First-principles data

Q: What does PBEsol on HSE06 geometries give for a native C interstitial complexed with Mg on the Si site in 4H-SiC (4H polytype, charge +1, spin 1/2, on the quasi-cubic site of Si, about Cs symmetry, nucleus: Si with 4 C at 1.87 to 1.95 Å, 3.04 Å from the atom with the most spin, mean of 2 alike)?
A: The local spin population from Voronoi analysis is 0.016 electrons.

Task: estimate the r2SCAN on HSE06 geometries result for a H interstitial defect complexed with S on the O site in monoclinic HfO2 (space group No. 14) (charge 0, spin 1/2, on the O site with 3 Hf at a mean 2.08 Å, about C1 symmetry, nucleus: Hf with 6 O at 2.05 to 2.26 Å, 1 H at 2.36 Å and 1 S at 2.57 Å, 2.36 Å from the atom with the most spin) (remark: this charge is never the stable one).
Answer: local spin population from Voronoi analysis 0.000 electrons

Task: estimate the PBEsol on HSE06 geometries result for an O vacancy complexed with La on the Zr site in Hf1 O4 Zr1 (space group No. 7) (polar orthorhombic phase, Hf and Zr in alternate (001) planes, charge 0, spin 1/2, on the O site with 1 Hf and 2 Zr at a mean 2.11 Å, about C1 symmetry, nucleus: Hf with 6 O at 2.04 to 2.20 Å, with the most spin).
Answer: local spin population from Voronoi analysis 0.239 electrons